Computed values

DFT (LDA) predicts that Sb3AlNAs3 (space group Cm, No. 8) ((001) biaxial strain, ε = +3%) has a volume of 25 Å³/atom.
DFT (r2SCAN) gives Al2GaP2As (space group I-4m2, No. 119) a volume of 21 Å³/atom.
r²SCAN+D3(BJ) gives Zn3RuCa2 (space group R-3m, No. 166) a volume of 18 Å³/atom.
r²SCANh predicts that Ga3P2As (space group C222, No. 21) has a volume of 21 Å³/atom.
optB86b-vdW predicts that TaNb3AsBi3 (space group Pmm2, No. 25) (under uniaxial strain of +2.4% in the [010] direction, other dimensions fixed) has a calculated E_gap of 0.0 eV.
DFT (r2SCAN) predicts that PbSr4Te5 (space group I4/m, No. 87) has a volume of 37 Å³/atom.
DFT (PBEsol) predicts that NiPt2Ba (space group R-3m, No. 166) has a volume of 23 Å³/atom.
SevenNet-0 (machine-learned potential) gives BiIn2Ni3 (space group P-6m2, No. 187) a G_H of 25.40 GPa, an isotropic Young's modulus in the Voigt–Reuss–Hill (VRH) scheme of 70.68 GPa, an elastic stiffness constant C11 of 147.7 GPa, an elastic stiffness constant C12 of 98.77 GPa, an elastic stiffness constant C13 of 84.66 GPa and an elastic stiffness constant C33 of 147.1 GPa.